- a-InZnO (In:Zn = 2:1), In atom (bonded to 5 O at 2.08 to 2.20 Å), defect-free, quenched sample 8: r2SCAN with semicore states (remark: such values missed their lab check, which had only other elements; a learned potential made the glass) ¹¹⁵In nuclear quadrupole coupling constant (C_Q) 149 MHz
- amorphous oxide with a metal composition of In:Ga:Zn = 10:1:1, In atom (bonded to 6 O; 3.56 Å from the defect) at an O vacancy holding two H (charge +2; as one H on metal and a hydroxyl; the missing O was bonded to 2 In and 1 Ga; nearest metals Ga at 1.8 Å, In at 2.0 Å, In at 2.3 Å, In at 3.2 Å and In at 3.5 Å): DFT (r2SCAN) (remark: such values missed their lab check, which had only other elements; a learned potential made the glass) ¹¹⁵In nuclear quadrupole coupling constant (C_Q) 159 MHz, quadrupolar asymmetry 0.85
- a-InGaO (In:Ga = 1:2), In atom (bonded to 6 O; 2.97 Å from the defect) at an O vacancy holding one H (charge -1; as H on metal; the missing O was bonded to 3 Ga; nearest metals Ga at 2.0 Å, Ga at 2.0 Å, Ga at 2.6 Å, In at 3.2 Å and Ga at 3.3 Å): DFT (r2SCAN) (remark: such values missed their lab check, which had only other elements; a learned potential made the glass; metals trap two of the electrons, and in HSE06 such forms are almost never as stable as charge +1) ¹¹⁵In nuclear quadrupole coupling constant (C_Q) -349 MHz, quadrupolar asymmetry 0.82
- a-InZnO (In:Zn = 5:1), In atom (bonded to 6 O at 2.13 to 2.29 Å), defect-free, quenched sample 5: LAK on r2SCAN geometries (remark: such values missed their lab check, which had only other elements; a learned potential made the glass) ¹¹⁵In nuclear quadrupole coupling constant (C_Q) 125 MHz
- amorphous oxide with a metal composition of In:Ga:Zn = 5:1:6, In atom (bonded to 6 O at 2.15 to 2.25 Å), defect-free, quenched sample 7: r2SCAN with semicore states (remark: such values missed their lab check, which had only other elements; a learned potential made the glass) ¹¹⁵In nuclear quadrupole coupling constant (C_Q) -165 MHz
- a-InGaO (In:Ga = 2:1), In atom (bonded to 5 O at 2.05 to 2.41 Å), defect-free, quenched sample 3: LAK on r2SCAN geometries (remark: such values missed their lab check, which had only other elements; a learned potential made the glass) ¹¹⁵In nuclear quadrupole coupling constant (C_Q) -336 MHz
- a-InGaO (In:Ga = 1:1), In atom (bonded to 5 O and 1 H; to 5 O without the defect; 1.94 Å from the defect) at an O vacancy holding two H (charge 0; as two H on metals; the missing O was bonded to 2 In and 2 Ga; nearest metals Ga at 2.2 Å, Ga at 2.2 Å, In at 2.3 Å, In at 2.8 Å and In at 3.4 Å): LAK on r2SCAN geometries (remark: such values missed their lab check, which had only other elements; a learned potential made the glass; the sign means little, as η is near 1) ¹¹⁵In nuclear quadrupole coupling constant (C_Q) 122 MHz
- amorphous oxide with a metal composition of In:Ga:Zn = 3:2:1, In atom (bonded to 6 O; 3.96 Å from the defect) at interstitial H (charge -1; as a hydroxyl; nearest metals Ga at 2.3 Å, In at 2.3 Å, In at 2.6 Å, In at 2.9 Å and Ga at 2.9 Å): DFT (r2SCAN) (remark: such values missed their lab check, which had only other elements; a learned potential made the glass; it may ionize in a larger cell; metals trap two of the electrons, and in HSE06 such forms are almost never as stable as charge +1) ¹¹⁵In nuclear quadrupole coupling constant (C_Q) 215 MHz, quadrupolar asymmetry 0.67